First-principles data

VWC2 [Pmm2, no. 25], under biaxial strain of -3% in the (001) plane
functional: DFT (PBEsol)
calculated electronic band gap: 0.00 eV

TaCr5N6 [P-6m2, no. 187], under biaxial strain of +1.5% in the (0001) plane
functional: DFT (PBEsol)
calculated electronic band gap: 0.00 eV

double perovskite Cs2AgInF6 [Fm-3m, no. 225], +3% uniaxial deformation along [001], cell otherwise fixed
functional: DFT (PBE)
calculated electronic band gap: 2.08 eV

ordered AlTe0.5Se0.25S0.25 [P3m1, no. 156]
functional: HSE06@PBE
calculated electronic band gap: 1.53 eV

LiBeSb [P6_3mc, no. 186]
functional: GW (G₀W₀@PBE)
calculated electronic band gap: 1.33 eV

2H-WS2, uniaxial [11-20] strain of -0.75%
functional: GW (G₀W₀@PBE)
calculated electronic band gap: 1.50 eV
measured: unstrained WS2 (P63/mmc): band gap 1.4 eV (bulk, indirect)

T′-Pr2CuO4 [I4/mmm, no. 139], ε_biax = +2.4% in the (001) plane, all other strains zero
functional: DFT (PBE)
calculated electronic band gap: 0.00 eV

2H-AlP
functional: GW (G₀W₀@PBE)
calculated electronic band gap: 2.78 eV
measured: AlP (zincblende, F-43m): band gap 2.45 eV (298 K, indirect)